Calculated properties

Al–O bond cleavage in adsorbed AlO on Ru(0001), leaving Al* and O* by rev-vdW-DF2 (remark: this method missed its lab check) => activation barrier from the adsorbed reactant 0.37 eV
the reaction CH3NH* → CH2NH* + H* on Ir(111) by optB88-vdW//rev-vdW-DF2 (remark: the same calculation in rev-vdW-DF2 missed its lab check) => activation barrier from the adsorbed reactant 0.67 eV
the reaction SiCl3CH3* → SiCl2CH3* + Cl* on Si-terminated TiSi(210) (axes b < c < a) by r2SCAN+rVV10//rev-vdW-DF2 (remark: the same calculation in rev-vdW-DF2 missed its lab check) => activation barrier from the adsorbed reactant 0.39 eV, energy of the transition state relative to the gas-phase reactant -0.25 eV
elementary step SiClN(C(CH₃)(NCH₃))(CH₃)* → SiN(C(CH₃)(NCH₃))(CH₃)* + Cl* on CoSi(100) with mixed Co/Si termination by RPBE//rev-vdW-DF2 (remark: the top lies below the separated reactants or products) => activation barrier from the adsorbed reactant 0.11 eV
CH₂CCHC dissociation into CH₂C and CHC on the Si-terminated (011) surface of PtSi (lattice axes b < a < c) by optB88-vdW//rev-vdW-DF2 (remark: the same calculation in rev-vdW-DF2 missed its lab check) => activation barrier from the adsorbed reactant 1.68 eV
the reaction CH3CH2C(C)O* → CH3CHC(C)O* + H* on Mo(321) by rev-vdW-DF2 (remark: this method missed its lab check) => activation barrier from the adsorbed reactant 0.54 eV
decomposition Al(C₂H₅)I* → Al(C₂H₅)* + I* over Al-terminated γ-TiAl(110) by optB88-vdW//rev-vdW-DF2 (remark: the same calculation in rev-vdW-DF2 missed its lab check; the top lies below the separated reactants or products) => activation barrier from the adsorbed reactant 0.03 eV
MoO₂(NH₃)Cl_ads → MoO₂Cl_ads + NH₃_ads on Mo₂N(001) (β phase, Mo/N surface termination) by optB88-vdW//rev-vdW-DF2 (remark: the same calculation in rev-vdW-DF2 missed its lab check; DFT didn't follow the whole path) => activation barrier from the adsorbed reactant 0.16 eV
decomposition of chemisorbed or physisorbed CH₃CH(CH₃)NC(CH₂)NC(CH₃)CH₃ to surface-bound CH₃CH(CH₂)NC(CH₂)NC(CH₃)CH₃ and H on Ni/Si-terminated NiSi(111) by RPBE//rev-vdW-DF2 => activation barrier from the adsorbed reactant 1.98 eV
the reaction Si2H6* → 2 SiH3* on Si-terminated tetragonal MoSi2(112) precovered with 12.1 O per nm², 1.24 nm² cell by RPBE//rev-vdW-DF2 (remark: the surface itself rearranges; the layer has a lower arrangement that the search missed; the layer rearranges into a lower form than its reference; may include a further rebuilding of the surface; only an estimate, as no saddle converged) => activation barrier from the adsorbed reactant 2.72 eV, reverse activation barrier from the separately adsorbed products 2.11 eV
CH₃CH(CH₂)NC(CH₃)NCH(CH₃)CH₃* → CH₃CH(CH₃)NC(CH₃)N* + CH₃CHCH₂* on Al/Ni-terminated NiAl(110) by r2SCAN+rVV10//rev-vdW-DF2 (remark: the same calculation in rev-vdW-DF2 missed its lab check) => activation barrier from the adsorbed reactant 0.79 eV
bond scission in CCCCC* to give CCCC* and a carbon adatom on the Si-terminated IrSi(011) facet (axes ordered b < a < c) by rev-vdW-DF2 (remark: this method missed its lab check) => activation barrier from the adsorbed reactant 1.45 eV
cleavage of hydrogen from surface-bound CH₃NH, with CH₃N and H both staying adsorbed, on tetragonal WSi₂(112) terminated by silicon by r2SCAN+rVV10//rev-vdW-DF2 (remark: the same calculation in rev-vdW-DF2 missed its lab check; the surface itself rearranges) => activation barrier from the adsorbed reactant 1.64 eV
C₂H₅(ads) → CH₃(ads) + CH₂(ads) on TaSi₂(101̄2) with Si termination by r2SCAN+rVV10//rev-vdW-DF2 (remark: the same calculation in rev-vdW-DF2 missed its lab check) => activation barrier from the adsorbed reactant 1.87 eV
reaction Ta((CH3)3CN)(N(CH3)2)(NH)* → Ta((CH3)3CN)(N(CH3)2)* + NH* on N-terminated ε-TaN(10-11) by r2SCAN+rVV10//rev-vdW-DF2 (remark: the same calculation in rev-vdW-DF2 missed its lab check) => activation barrier from the adsorbed reactant 1.10 eV
cleavage of bromine from surface-bound SiBrCH₃, with SiCH₃ and Br both staying adsorbed, on Mo₃Si(110) terminated by silicon by rev-vdW-DF2 (remark: this method missed its lab check) => activation barrier from the adsorbed reactant 0.18 eV